Calculated properties

compound, symmetry, case, method, remark, result
a-In-Zn-O (cation ratio In:Zn = 1:5), -, "O atom (bonded to 4 Zn at 1.91 to 1.98 Å), defect-free, quenched sample 3", r2SCAN, such values missed their lab check; a learned potential made the glass, electric quadrupole coupling constant C_Q of the O-17 nucleus 1.63 MHz; η_Q 0.32
protolytic elimination of HBr from MoBr4 + CH3OH to form Mo(CH3O)Br3 in the gas phase, -, -, ωB97X-D3(BJ), -, ΔS of reaction at 1 bar and 298 K 12.1 J/(mol K); zero-point vibrational energy contribution to the heat of reaction -11.4 kJ mol⁻¹
aqueous Mo-O scission with OH⁻ as the etching species (MoO2(OH)-OMoO2OH cluster for MoO3), -, "4 further explicit waters, etchant at 1 mol/L, hydrolysis", ωB97M-V/C-PCM//B3LYP-D4, "this method missed its lab check; the metal has fewer neighbors than in many solids, so may react far more easily than its film; the metal may hold too few waters; ωB97M-V's barriers on metals are below measured ones; forms with a further bridge, which can be much lower, were left out", largest free energy barrier at 25 °C measured from the reactants or any preceding minimum 22.8 kJ mol⁻¹; lg(k/s⁻¹) per bond from Eyring theory at 25 °C and c(etchant) = 1 mol/L 8.8
reaction of HF with H3O⁺ in water that breaks the Si-O bond of Si(OH)3-OSi(CH3)3 (cluster model of a silylated oxide or low-k film), -, "3 further explicit waters, etchant at 1 mol/L, its parts already together, an alternative to the lowest path found, associative path", r2SCAN-D4/SMD//B3LYP-D4, this method missed its lab check, largest free energy barrier at 25 °C measured from the reactants or any preceding minimum 71.4 kJ mol⁻¹
iridium monosilicide, "Pnma, orthorhombic", "freestanding 0.83-nm-thick (101)-oriented thin film, 12 atomic layers, both faces Ir-terminated and cut 0.21 Å above the next Si layer, 300 K, current along [10-1]", r2SCAN, "not checked against measurements; magnetic here, unlike the bulk, perhaps spuriously; functionals differ widely on its moments", "ballistic conductance normalised to width 3.74 G₀/nm; Sharvin conductance per unit cross section G_Sh/A 0.349 ×10¹⁵ S/m²; conductance per unit cross section relative to bulk in the ballistic limit 1.35; relative conductivity σ/σ_bulk (constant-τ approximation, same τ for both) 1.55; majority-spin ballistic conductance fraction G_maj/(G_maj + G_min) 52 %"
monoclinic hafnium oxide, "P21/c, monoclinic", "defect pair of an Al atom occupying a Hf lattice site and a Ca atom occupying a Hf lattice site (Al_Hf–Ca_Hf), charge -3, atom: Ca with 7 O at 2.21 to 2.48 Å, part of the defect", HSE06 ΔSCF on r2SCAN geometries, "such values missed their lab check, which had only other elements", Ca 2p BE shift referenced to the calcium-on-hafnium defect with charge -2 0.13 eV
amorphous In-Ga-Zn oxide (In:Ga:Zn = 1:3:6), -, "O atom (bonded to 1 Ga and 3 Zn; 3.73 Å from the defect) at interstitial H (charge -1; as a hydroxyl; nearest metals Zn at 2.6 Å, Zn at 2.7 Å, Zn at 2.9 Å, Ga at 3.0 Å and In at 3.2 Å)", r2SCAN, "such values missed their lab check; a learned potential made the glass; it may ionize in a larger cell; metals trap two of the electrons, and in HSE06 such forms are almost never as stable as charge +1", electric quadrupole coupling constant C_Q of the O-17 nucleus 3.14 MHz; η_Q 0.25
S on Si's site near the interface of SiO2 on Si(001) (model 3), -, 3.7 Å into the Si from interface 1, HSE06, one site in one model; shallow levels aren't counted, equilibrium trap charge state with E_F at E_v of Si 1 e; thermodynamically stable charge state for E_F at the Si CBM 0.00 e
gas-phase silylation Ni(CH2CHCH2)Cp + SiHCl3 → Ni(SiCl3)Cp + CH3CHCH2, -, -, ωB97X-D3(BJ), -, molar activation entropy from infinitely separated reactants along the singlet reaction path at 1 bar and 298 K -166.6 J/(mol K); ZPE(TS) − ΣZPE(isolated reactants) for the singlet path -0.1 kJ mol⁻¹
"SiH2(NEt2)2 adsorbed on fluorinated rutile TiO2(110), with 5.2 terminal F and 5.2 bridging F per nm²", -, "coverage 0.65 per nm², intact", RPBE-D3//r2SCAN+rVV10, "not checked against measurements; its spin isn't that in which it was relaxed; the gap nearly closes, so it's sensitive to the cell and method; depends on the slab's thickness; the surface is metastable, as it has a lower form; at best metastable, as a reacted form is lower in r2SCAN+rVV10", E_ads (negative for stable adsorption) -1.37 eV
bare Cu(110) surface, -, "ordered monolayer of the carboxylic acid C9H18O2 (R-COOH → RCOO* + ½ H2, R = octyl), 5.58 molecules per nm², 1 per cell", BEEF-vdW on rev-vdW-DF2 geometries, this kind of calculation missed its lab check; such changes were mostly too negative; a thicker slab binds a little more weakly, ΔΦ 0.10 eV
"Cl-covered Si0.5Ge0.5(100)(2×1) (two Cl per dimer, one on each atom)", -, "one impact of a neutral 25 eV Kr atom, incident along the normal, aimed at a point 0.1 Å from the highest Si atom, on a line that passes 0.64 Å from Cl 1.9 Å above the top and 0.10 Å from Si at the top, slab at 0 K", r2SCAN molecular dynamics, "one trajectory, not a mean", "final kinetic energy of the remaining atoms after 546 fs 4.98 eV; potential-energy increase ΔE_p in the final frame, at 546 fs 11.05 eV; time-integrated power lost through damping to the surrounding solid at the end of the 546 fs trajectory 7.85 eV"
gas-phase insertion pathway from BBr3 + SiF2 to BBr2SiBrF2, -, -, ωB97X-D3(BJ), -, molar activation entropy from infinitely separated reactants along the singlet reaction path at 1 bar and 298 K -149.6 J/(mol K); ZPE(TS) − ΣZPE(isolated reactants) for the singlet path 1.3 kJ mol⁻¹
CHNC(CH3)NCH(a) → CHNC(CH3)NC(a) + H(a) on RuAl(110)-Al/Ru, -, -, rev-vdW-DF2, not checked against measurements, "energy change of the surface reaction, each species adsorbed on its own -0.58 eV"
gaseous GaMe3(NH3), -, name: amminetrimethylgallium, G0W0@ωB97X-D3(BJ)//ωB97X-D3(BJ), not checked against measurements, "vertical ionization energy from occupied level 2 (counted from the HOMO, degenerate levels as one) 11.3 eV; vertical ionization energy from occupied level 3 (counted from the HOMO, degenerate levels as one) 13.0 eV; vertical ionization energy from occupied level 4 (counted from the HOMO, degenerate levels as one) 13.3 eV; vertical ionization energy from occupied level 5 (counted from the HOMO, degenerate levels as one) 14.6 eV; vertical ionization energy from occupied level 6 (counted from the HOMO, degenerate levels as one) 18.2 eV; vertical ionization energy from occupied level 7 (counted from the HOMO, degenerate levels as one) 21.0 eV"
"a-InGaZnO4 (low density, 5.53 g/cc)", -, "O atom (neighbours Ga at 1.85 Å (which has 4 O), Ga at 1.87 Å (4 O), In at 2.21 Å (5 O); 2.94 Å from the defect) at an O vacancy (charge 0; the missing O was bonded to 2 In and 1 Ga; nearest metals Ga at 1.8 Å, In at 1.8 Å, In at 2.7 Å, Ga at 2.9 Å and Zn at 3.3 Å), 1 eV broadening, energy scale calibrated to ZnO's measured peak", r2SCAN with half a core hole, not checked against measurements; a learned potential made the glass, O K-edge XAS peak cross-section (1st of 4 peaks) 1.20 Mb; O K-edge absorption cross section at the 2nd of 4 peaks 0.90 Mb; O K-edge XANES peak cross-section (peak 3 of 4) 0.70 Mb; photoabsorption cross-section σ at O K-edge peak 4 of 4 0.54 Mb
amorphous Hf2Si2O5N2, -, "reaction Hf-O + HBr → Hf-Br + H-O of one molecule with one Hf-O bond, at one 2.02 Å bond picked for a low transition state, with the attacked Hf bonded to 3 O and 2 N, and the leaving O to 1 Si and 1 Hf at an angle of 104° to the bond", rev-vdW-DF2 on r2SCAN+rVV10 geometries, not checked against measurements; a learned potential made the glass; the search is unsure in glasses with a metal, pre-reaction complex (PRC) formation energy from the free gas molecule and the empty glass host 0.54 eV
aluminum nitride, -, "defect pair of an Y atom occupying an Al lattice site and a Zr atom occupying an Al lattice site (Y_Al–Zr_Al), charge 0, spin 1/2, about Cs symmetry, nucleus: Al with 4 N at 1.82 to 1.91 Å, 3.29 Å from the atom with the most spin, mean of 2 alike", r2SCAN on HSE06 geometries, -, ²⁷Al quadrupolar coupling constant 3.36 MHz; site spin magnetisation (Voronoi-cell integration) 0.008 electrons
second transition state in the aqueous cleavage of the Si-O bond of SiF3-OZr(OH)3 (a cluster model of a silicate of Zr) by H3PO4, -, "3 further explicit waters, etchant at 1 mol/L, associative path; at this point: 2 H transfers", ωB97M-V/SMD//B3LYP-D4, -, WBI of the Si–O bond to the leaving group 0.67; central Si atomic charge (IAO) 2.00 e; leaving O atom charge (IAO) -0.92 e
short-circuited TiN(111)/Al0.86B0.14N(0001)/TiN(111) capacitor with a wurtzite film and N-terminated electrodes, -, "8 cation planes thick, ordered alloy with zigzag chains of the rarer cation, rock-salt TiN strained to fit the film, single domain, at the interface that the polarization points away from", r2SCAN+rVV10, not checked against measurements; an electrode reconstructed; an interface reacted, "out-of-plane separation Δz between the film's outermost cations and the electrode's terminating plane 3.21 Å; buckling of the interfacial electrode plane 0.45 Å; net charge of the nearer electrode half by Bader partitioning, normalised to interface area 4.46 e/nm²; average Bader charge per N atom in the film's outermost N layer -2.18 e; signed distance from the film's outermost cation plane to its outermost nitrogen atom (outward positive) 1.27 Å"
Ge(001)-2x1:H, -, "reaction SiH4(g) + H* → SiH3* + H2(g) (exchange with a surface group; the molecule's Si atom gives one of its own H atoms to the leaving group, and takes the surface's) at a surface Sn atom next to Ge, 2.56 nm² cell", r2SCAN+rVV10, not checked against measurements; a lower path may exist, "activation energy from the adsorbed state 2.38 eV; E_TS − E(separated reactants) 2.18 eV; reverse barrier height with respect to the products in their adsorbed state 2.57 eV; overall activation energy, largest rise from any state to a later one, with desorption included 2.38 eV"
"2H-MoTe2:Ta (P63/mmc, [Ta] = 5.4×10²⁰ cm⁻³, 4.17% of Mo sites)", -, "bulk layered crystal, periodic array of neutral dopants, at the undoped r2SCAN+rVV10 lattice, no spin-orbit coupling", TASK on r2SCAN+rVV10 geometries, not checked against measurements, "Bloch spectral weight of the unfolded band at the Fermi level E_F 69 %; fraction of the band's weight on tantalum at the Fermi surface 5.7 %; projected weight of the undoped band on the atom to be replaced, at the Fermi surface 3.0 %"
clean W(110) surface, -, "As atom (bonded to 3 H, and to W of the surface) of intact adsorbed AsH3, coverage 0.88 per nm²", r2SCAN ΔSCF on r2SCAN+rVV10 geometries, "not checked against measurements; at best metastable, as a reacted form is lower", "E_B(As 3d5/2) + Φ(adsorbate-free surface) − E_B(As 3d5/2 of As bonded to 3 H in gas-phase AsH3) -1.60 eV; arsenic 3d5/2 chemical shift (initial-state part, relative to arsenic bonded to 3 H in AsH3 vapour, after adding the work function of the surface without adsorbates) 1.68 eV; final-state (FS) term of the As 3d5/2 CLS (ref. As bound to 3 H in AsH3 gas, adsorbate-free surface WF added) -3.28 eV"
"Si(100)-2×1 surface saturated with H–Si–Si–OH dimers, all oriented the same way within a row", -, "N atom (in C12H31MoN4; bonded to 2 C and Mo; accepting an H bond from O) of reacted Mo(NtBu)2(NMe2)2 (turned into C12H31MoN4 (with H from the slab, on O)), coverage 0.42 per nm²", r2SCAN ΔSCF on r2SCAN+rVV10 geometries, "not checked against measurements; the surface is metastable, as it has a lower form; other products may be lower", N 1s ΔE_B vs. gas-phase Mo(NtBu)2(NMe2)2 N bonded to 2 C and Mo -0.75 eV; initial-state part of the N 1s shift (relative to N bonded to 2 C and Mo in gaseous Mo(NtBu)2(NMe2)2) 0.17 eV; final-state (screening) part of the N 1s shift (relative to N bonded to 2 C and Mo in gaseous Mo(NtBu)2(NMe2)2) -0.92 eV
"polar orthorhombic (Pca21) HfO2 with La on 12.5% of the cation sites and compensating vacancies on 3.12% of the O sites, with the dopants filling adjacent cation planes in turn, normal to the polar phase's c axis", -, "stress-free, Hf28La4O62 cell, uniform polarization reversal through the tetragonal structure", r2SCAN, "the same calculation in r2SCAN+rVV10 missed its lab check; the polar phase is strongly distorted; the tetragonal structure is no minimum here, so the path may pass by others; real films switch at far lower fields", "forward intrinsic coercive field (maximum-slope estimate from the switching path) 23.3 MV/cm; E_c,int from the path's maximum slope, backward direction 6.5 MV/cm"
gallium nitride, -, "defect pair of a B atom occupying a Ga lattice site and a Cd atom occupying a Ga lattice site (B_Ga–Cd_Ga), charge -1, atom: Cd with 4 N at 2.19 to 2.21 Å, part of the defect", r2SCAN, -, QTAIM atomic charge of Cd in the ground state 0.98 e
perovskite BaZrO3 with 1 Zn for Ba in 8 formula units, -, "stress-free, space group P1, pseudocubic axes a ≤ b ≤ c, single domain at 0 K and fixed strain", r2SCAN+rVV10 with PBEsol's Born charges and ε∞, "not checked against measurements; the cell is polar, so this may be a frozen ferroelectric's response", ε_r along a between E = −1 and +1 MV/cm 34.5; P_ind at 1 MV/cm along the less polarizable of +a and −a 2.95 μC/cm2; energy storage density (ESD) at 1 MV/cm in the stiffer of the ±a directions 1.46 J/cm³; field-induced polarization along a at 1 MV/cm (softer sense) 2.98 μC/cm2; volumetric energy density on charging to 1 MV cm⁻¹ in the dielectrically softer sense along a 1.50 J/cm³
iridium oxide, "P42/mnm, tetragonal", "Ar bound to the O vacancy, Ar next to 3 Ir and 6 O, including the vacancy's formation, Ar taken from Ar gas, removed O referred to the pure element", PBEsol on rescaled r2SCAN geometries, not checked against measurements, E_sol (no ZPE) 8.50 eV; energy of dissolution (r2SCAN ZPVE included) 8.55 eV
reaction Ru(cymene)(tmm)* → Ru(cymene)* + tmm* on Ru(0001) precovered with 5.0 O per nm², -, "1.59 nm² cell, cymene: p-cymene, tmm: trimethylenemethane", r2SCAN+rVV10//rev-vdW-DF2, "the same calculation in rev-vdW-DF2 missed its lab check on clean surfaces' barriers; the path may rise further; only an estimate, as no saddle converged", activation energy from the adsorbed reactant 1.45 eV
β-Si3N4(0001) with 6.0 NH2 and 6.0 NH per nm², -, "band of the bend of NH bonded to two Si (2 modes per cell) at the reacting site before the step N-H* + B2H6 → N-B2H5* + H2, 1.5 nm² cell", r2SCAN+rVV10, not checked against measurements, IR intensity per cell from the dynamic dipole normal to the surface 20 km/mol
Ge(100)-(2×1) with the dangling bond of every dimer atom saturated by one H, -, "surface Ge atom (bonded to 3 Ge, and to In of the adsorbate; 0.1 Å above the adsorbate-free surface's top heavy atom) beside the adsorbed product of the step Ge-H* + InMe3 → Ge-InMe2* + CH4, coverage 0.78 per nm²", r2SCAN on r2SCAN+rVV10 geometries, the product may have lower forms, "Q_Bader of Ge (ground state) -0.17 e; net Bader charge of the core-ionized germanium atom, core-hole charge included -0.47 e"
interstitial-type C defect near the boundary of non-crystalline SiO2 on non-crystalline InGaZnO4, -, "1.4 Å into the amorphous InGaZnO4 from interface 2, bonded to 1 Ga + 2 O at charge +2, bonded to 2 O + 1 Zn at charge 0", HISS, one site in one model; includes a wider rearrangement of the stack; the defect moves or rebonds away from this site; not converged with the cell's size; the same calculation in HSE06 missed its lab check, effective U for charge state +1 -1.84 eV